First-principles data

orthorhombic SiGeS2Se2 [Imma, orthorhombic] by HSE06+D3(BJ) => m_h* (harmonic average over directions) 0.879 m₀, arithmetic mean of the Voigt and Reuss shear moduli 11.26 GPa, E_VRH 28.77 GPa, highest zone-center phonon frequency of the computed cell 560.9 cm⁻¹, enthalpy of mixing ΔH_mix from the Cmmm end members SiSSe and GeSSe 0.599 meV/atom, Poisson's ratio from the Hill-averaged bulk and shear moduli 0.278
rhombohedral V2W2O11 [R-3m, rhombohedral] by rVV10 (remark: doubtful) => m_h* (harmonic average over directions) 2.241 m₀
AgAlSnTe4 [I-4] by DFT (LDA) => m_h* (harmonic average over directions) 0.197 m₀
trigonal lanthanum oxytelluride [P-3m1, trigonal] by DFT-PBEsol => m_h* (harmonic average over directions) 0.537 m₀, arithmetic mean of the Voigt and Reuss shear moduli 46.53 GPa, E_VRH 118.9 GPa, elastic constant C11 138.9 GPa, elastic constant C12 61.49 GPa
orthorhombic Ba4N2Se [Cmcm, orthorhombic] by DFT-r2SCAN => m_h* (harmonic average over directions) 0.863 m₀
Cs2LiIrO6 [Fm-3m] by DFT-PBEsol (remark: doubtful) => m_h* (harmonic average over directions) 6.185 m₀
tetragonal NaPtPO4 [I4/mcm, tetragonal] by DFT-PBEsol (remark: doubtful) => m_h* (harmonic average over directions) 4.749 m₀
monoclinic ordered GeI1.25Br0.75 [Cm, monoclinic] by rVV10 (remark: doubtful) => m_h* (harmonic average over directions) 1.178 m₀
monoclinic K6H4IBr [C2/m, monoclinic] by optB88-vdW (remark: doubtful) => m_h* (harmonic average over directions) 1.512 m₀
rhombohedral Mg2GaBiO6 [R3, rhombohedral] by DFT-r2SCAN => m_h* (harmonic average over directions) 1.948 m₀
monoclinic MgZnGe2As4 [Pc, monoclinic] by SG4 => m_h* (harmonic average over directions) 0.114 m₀, enthalpy of mixing ΔH_mix from the Pna21 end members ZnGeAs2 and MgGeAs2 7.925 meV/atom
rhombohedral Pb2CdSnS4 [R3m, rhombohedral] by DFT-PBEsol (remark: doubtful: the gap is so narrow that the bands may be inverted) => m_h* (harmonic average over directions) 0.257 m₀
monoclinic SrCuLaSe3 [P21/m, monoclinic] by DFT-PBEsol (remark: doubtful) => m_h* (harmonic average over directions) 1.090 m₀
Fr3TeSe [P-6] by rMGGAC => m_h* (harmonic average over directions) 1.393 m₀
triclinic AgInSnTe3Se [P1, triclinic] by DFT-r2SCAN => m_h* (harmonic average over directions) 0.261 m₀, highest zone-center phonon frequency of the computed cell 210.6 cm⁻¹, enthalpy of mixing ΔH_mix from the I-4 end members AgInSnTe4 and AgInSnSe4 5.748 meV/atom
tetragonal CsLiZnO2 [I-4m2, tetragonal] by PBEsol+U (remark: doubtful) => m_h* (harmonic average over directions) 2.128 m₀
Cu3Sc3SeS5 [P31m] by DFT-PBEsol => m_h* (harmonic average over directions) 0.474 m₀, elastic constant C11 96.76 GPa, elastic constant C12 65.60 GPa, elastic constant C13 51.84 GPa, elastic constant C33 68.23 GPa
monoclinic Sc2InAl2N5 [C2/m, monoclinic] by DFT-PBEsol => m_h* (harmonic average over directions) 0.599 m₀, arithmetic mean of the Voigt and Reuss shear moduli 140.2 GPa, E_VRH 343.9 GPa, Poisson's ratio from the Hill-averaged bulk and shear moduli 0.226, longitudinal acoustic velocity (polycrystalline average) 8.671 km s⁻¹
monoclinic CsAgO2 [C2/c, monoclinic] by DFT-r2SCAN (remark: doubtful) => m_h* (harmonic average over directions) 2.857 m₀
monoclinic Mo2SSe2Te [Pm, monoclinic] by DFT (LDA) => m_h* (harmonic average over directions) 1.049 m₀, arithmetic mean of the Voigt and Reuss shear moduli 38.69 GPa, E_VRH 94.48 GPa, Poisson's ratio from the Hill-averaged bulk and shear moduli 0.221
monoclinic PoTe3Se8 [C2, monoclinic] by r2SCAN+D3(BJ) => m_h* (harmonic average over directions) 0.252 m₀, highest zone-center phonon frequency of the computed cell 206.8 cm⁻¹, enthalpy of mixing ΔH_mix from the C2 end members TeSe2 and PoSe2 4.142 meV/atom
cubic Ba3GeO5 [P-43m, cubic] by TM (remark: doubtful) => m_h* (harmonic average over directions) 1.077 m₀
orthorhombic AgRhGeS4 [Imma, orthorhombic] by TASK => m_h* (harmonic average over directions) 0.615 m₀
monoclinic MgCd2ZnO4 [Pm, monoclinic] by DFT (LDA) => m_h* (harmonic average over directions) 0.425 m₀